Simulation summary

According to r²SCAN, Cl2 H1 P5 Pt5 S5(1 0 0) surface in Pc has a specific surface energy of 0.06 J m-2.
At the GGA-PBEsol level, the (101) surface of Ta3Os in P4/mmm shows a specific surface energy of 3.22 J m-2.
According to r²SCAN, the (001) surface of SrPbLuTaO6 in P21 has a specific surface energy of 0.80 J m-2.
At the r²SCAN level, the (10-2) surface of TlAcO3 in P21/m shows a specific surface energy of 0.60 J m-2.
At the r²SCAN+rVV10 level, the (101) surface of CdAs4 in P41212 shows a specific surface energy of 0.62 J m-2.
At the r²SCAN+rVV10 level, As1 Sb2(10$\bar{1}$1) surface in P$\bar{3}$m1 (remark: perhaps lowered by a distortion) shows a specific surface energy of 0.34 J m-2.
According to r²SCAN+rVV10, the (10-12) surface of WMoSe4 in P-6m2 (remark: may be polar) has a specific surface energy of 1.24 J m-2.
At the r²SCAN level, the (1 1 $\bar{1}$) surface plane of B$_4$C (tetraboron carbide) in Cm (remark: may be polar) shows a specific surface energy of 3.52 J m-2.
At the r²SCAN level, Cu2 K1 Te2(1 0 3) surface in I4/mmm shows a specific surface energy of 0.21 J m-2.
At the r²SCAN+rVV10 level, the (10-1) surface of CsNdCuTe3 in P21/m shows a specific surface energy of 0.33 J m-2.
At the r²SCAN level, K1 Li1 Lu2 O4(01$\bar{1}$2) surface in P$\bar{3}$m1 shows a specific surface energy of 0.74 J m-2.
According to r²SCAN+rVV10, Ge2 Pb1 Sn1 Te4(01$\bar{1}$5) surface in R3m has a specific surface energy of 0.41 J m-2.
At the r²SCAN level, Rh2 Si2 Sr1(0 0 1) surface in I4/mmm shows a specific surface energy of 1.10 J m-2.
At the GGA-PBEsol level, the (11-20) surface of KMgPO4 in P63 shows a specific surface energy of 0.74 J m-2.
According to r²SCAN, O13 Pb4 Sb1 Sn2 V1(0 1 1) surface in P2$_1$ (remark: may be polar) has a specific surface energy of 0.90 J m-2.
According to r²SCAN, Au3 Gd1 O6(0 0 1) surface in C2/c has a specific surface energy of 1.16 J m-2.